Simulation summary

Formula & Symmetry & Method & Net magnetic moment [μB/atom] \\
\hline
Ag$_{2}$MnTe$_{2}$ & Ibam & PBE & 0.00 \\